r²SCAN gives a neutral Te-on-S antisite defect (Te_S) (site 1 of 3) in ordered ZnS₀.₆Te₀.₄ (Cm) (30-atom cell, from the pure elements) a formation energy of 0.9 eV.
PET-OMat-S (machine-learned potential) predicts that Fe3Ga2 (R-3m) has a volume of 13 Å³ per atom.